Simulation summary

Compound & Space group & Theory & Result \\
\hline
Rh₃InSnSe₂ (rhodium indium tin selenide) & R3̄m & GGA-PBEsol & λ × mean-squared phonon energy 61 meV²; logarithmic average phonon frequency ω_log 10.1 meV \\
Lu₂NH₂ & P3̄m1 & GGA-PBEsol & λ × mean-squared phonon energy 1167 meV²; logarithmic average phonon frequency ω_log 28.1 meV \\
V₆OsPd intermetallic & Pm3̄ & GGA-PBEsol & λ × mean-squared phonon energy 217 meV²; logarithmic average phonon frequency ω_log 24.7 meV \\
Y₂AsI₂ & P3̄m1 & GGA-PBEsol & λ × mean-squared phonon energy 61 meV²; logarithmic average phonon frequency ω_log 14.5 meV \\
Ca₃Rh₄Sn₄ intermetallic & I4̄3m & GGA-PBEsol & λ × mean-squared phonon energy 64 meV²; logarithmic average phonon frequency ω_log 10.5 meV \\
ZrW₂ intermetallic & Fd3̄m & GGA-PBEsol & λ × mean-squared phonon energy 79 meV²; logarithmic average phonon frequency ω_log 17.5 meV \\
Li₂RhGa intermetallic & F4̄3m & GGA-PBEsol & λ × mean-squared phonon energy 182 meV²; logarithmic average phonon frequency ω_log 16.8 meV; μ₀H_c(0 K) 0 mT \\
L10 PtHg & - & GGA-PBEsol & λ × mean-squared phonon energy 15 meV²; logarithmic average phonon frequency ω_log 8.5 meV; μ₀H_c(0 K) 0 mT \\
Au₅Cd intermetallic & R32 & GGA-PBEsol & λ × mean-squared phonon energy 25 meV²; logarithmic average phonon frequency ω_log 8.5 meV \\
LiLu2S3 & Immm & GGA-PBEsol & λ × mean-squared phonon energy 144 meV²; logarithmic average phonon frequency ω_log 16.0 meV \\
Li₃Ga₂ intermetallic & R3̄m & GGA-PBEsol & λ × mean-squared phonon energy 216 meV²; logarithmic average phonon frequency ω_log 17.9 meV \\
CaCu2Si2 & I4/mmm & GGA-PBEsol & λ × mean-squared phonon energy 216 meV²; logarithmic average phonon frequency ω_log 21.7 meV \\
ScPdCu4 & F-43m & GGA-PBEsol & λ × mean-squared phonon energy 141 meV²; logarithmic average phonon frequency ω_log 17.8 meV \\
RbBa₂O (rubidium barium oxide) & Cmme & GGA-PBEsol & λ × mean-squared phonon energy 35 meV²; logarithmic average phonon frequency ω_log 6.7 meV \\
LaPdP (lanthanum palladium phosphide) & P6₃/mmc & GGA-PBEsol & λ × mean-squared phonon energy 65 meV²; logarithmic average phonon frequency ω_log 13.9 meV; μ₀H_c(0 K) 0 mT \\
YAgSb₂ (yttrium silver antimonide) & P4/nmm & GGA-PBEsol & λ × mean-squared phonon energy 71 meV²; logarithmic average phonon frequency ω_log 12.3 meV; μ₀H_c(0 K) 0 mT \\
SrCuAl₂Si (strontium copper aluminum silicide) & I4mm & GGA-PBEsol & λ × mean-squared phonon energy 154 meV²; logarithmic average phonon frequency ω_log 22.4 meV \\
LaIr₂B₂C & I4/mmm & GGA-PBEsol & λ × mean-squared phonon energy 548 meV²; logarithmic average phonon frequency ω_log 21.7 meV \\
Li₂CuPb intermetallic & F4̄3m & GGA-PBEsol & λ × mean-squared phonon energy 160 meV²; logarithmic average phonon frequency ω_log 12.3 meV \\
hafnium silicon telluride & P4/nmm & GGA-PBEsol & λ × mean-squared phonon energy 123 meV²; logarithmic average phonon frequency ω_log 18.5 meV \\
Pd₃Cd intermetallic & I4/mmm & r²SCAN & λ × mean-squared phonon energy 32 meV²; Allen-Dynes logarithmic average frequency ω_ln calculated with the r2SCAN functional 12.3 meV \\
SrAl₄ intermetallic & I4/mmm & r²SCAN & λ × mean-squared phonon energy 171 meV²; Allen-Dynes logarithmic average frequency ω_ln calculated with the r2SCAN functional 15.4 meV \\
NbCd₃ intermetallic & Pm3̄m & GGA-PBEsol & λ × mean-squared phonon energy 41 meV²; logarithmic average phonon frequency ω_log 15.0 meV \\
L12 YbIn₃ & - & GGA-PBEsol & λ × mean-squared phonon energy 27 meV²; logarithmic average phonon frequency ω_log 9.9 meV \\
HfTiGaC (hafnium titanium gallium carbide) & P3̄m1 & GGA-PBEsol & λ × mean-squared phonon energy 232 meV²; logarithmic average phonon frequency ω_log 21.3 meV \\
Ti₂Ir intermetallic & I4/mmm & GGA-PBEsol & λ × mean-squared phonon energy 118 meV²; logarithmic average phonon frequency ω_log 23.6 meV \\
SrRuB (strontium ruthenium boride) & P4/nmm & GGA-PBEsol & λ × mean-squared phonon energy 260 meV²; logarithmic average phonon frequency ω_log 16.7 meV \\
Ti3TaIn2C2 & P3m1 & GGA-PBEsol & λ × mean-squared phonon energy 210 meV²; logarithmic average phonon frequency ω_log 22.9 meV \\
La₂InBi₄ intermetallic & P4̄m2 & GGA-PBEsol & λ × mean-squared phonon energy 28 meV²; logarithmic average phonon frequency ω_log 7.9 meV \\
Zr₂Ge (zirconium germanide) & I4/mcm & GGA-PBEsol & λ × mean-squared phonon energy 94 meV²; logarithmic average phonon frequency ω_log 18.9 meV; μ₀H_c(0 K) 0 mT \\
Sc₃TlN (scandium thallium nitride) & Pm3̄m & GGA-PBEsol & λ × mean-squared phonon energy 206 meV²; logarithmic average phonon frequency ω_log 29.9 meV \\
B2 YbZn & - & GGA-PBEsol & λ × mean-squared phonon energy 22 meV²; logarithmic average phonon frequency ω_log 10.4 meV; μ₀H_c(0 K) 0 mT \\